CsC2N5 (C2/c, No. 15), (001) facet, 12.0 Å film
functional: DFT-PBEsol
electron affinity: 2.32 eV

Y5AsSb4 (I4/mmm), (100) surface, 4.3 Å film
functional: HSE12
electron affinity: 3.38 eV

sodium tin bromide, chlorine-for-bromine substitution (next to 3 Na and 3 Sn) in a sheet, 1 in 12
functional: DFT (LDA)
electron affinity: 4.35 eV

CoPTe (Pca21, No. 29), (010) facet, 17.4 Å film
functional: DFT-HSE06
electron affinity: 4.24 eV

Al5P2Sb3 (I-4m2, No. 119), (100) facet, 6.2 Å film
functional: HSE12s
electron affinity: 4.99 eV

Li2PbO3 (C2/c), (010) surface, 9.3 Å film
functional: DFT-PBEsol
electron affinity: 4.28 eV

LiLuSTe (P3m1), (11-20) surface, 6.1 Å film
functional: DFT (LDA)
electron affinity: 3.57 eV

Ag2CdGeS4 (I-42m), (100) surface, 13.9 Å film
functional: DFT-r2SCAN
electron affinity: 5.27 eV

Bi2In2Sb2Te9 (Cm), sheet, 2 layers
functional: rVV10
remark: doubtful
electron affinity: 5.17 eV

FeRaLiF6 (P312, No. 149), (11-20) facet, 5.3 Å film
functional: HISS
electron affinity: 3.23 eV

AuKC2 (P4/mmm, No. 123), (110) facet, 12.0 Å film
functional: HSE12
electron affinity: 2.60 eV

InBi2O4F (C2/m, No. 12), (010) facet, 5.1 Å film
functional: DFT-HSE06
electron affinity: 3.71 eV

MgCdO2 (Pmmn), (001) surface, 12.8 Å film
functional: DFT-PBEsol
electron affinity: 4.56 eV

SbSeCl (R-3m, No. 166), two-dimensional crystal, 5 layers
functional: DFT (LDA)
remark: doubtful
electron affinity: 5.68 eV

Y4N2STe2 (C2/m, No. 12), (010) facet, 7.9 Å film
functional: DFT-r2SCAN
electron affinity: 2.77 eV

MoSSe (Pnnm, No. 58), two-dimensional crystal, 1 layer
functional: HSE06+D3
electron affinity: 3.81 eV

Li2KSb, slab cut parallel to the (010) plane, about 14 Å thick (on the ordered crystal's own axes)
functional: HISS+SOC
electron affinity: 1.62 eV

AlAg2F5 (Immm, No. 71), (010) facet, 14.0 Å film
functional: DFT-HSE06
electron affinity: 4.96 eV

InB2P2As (P3m1, No. 156), (11-20) facet, 5.2 Å film
functional: DFT-HSE06
electron affinity: 4.25 eV

RbLiCdS2 (C2/m), (010) surface, 4.2 Å film
functional: DFT-r2SCAN
electron affinity: 2.14 eV

RuTiO3 (P21/m, No. 11), (110) facet, 10.8 Å film
functional: DFT-r2SCAN
electron affinity: 4.30 eV

SnTi2O6 (P-31m, No. 162), (10-10) facet, 13.0 Å film
functional: DFT-PBEsol
electron affinity: 4.92 eV

MgSn4Te5 (R-3m), (11-20) surface, 6.6 Å film
functional: HSE03
electron affinity: 4.47 eV

ZrLaSbO6 (P312, No. 149), (11-20) facet, 8.1 Å film
functional: DFT-HSE06
electron affinity: 3.37 eV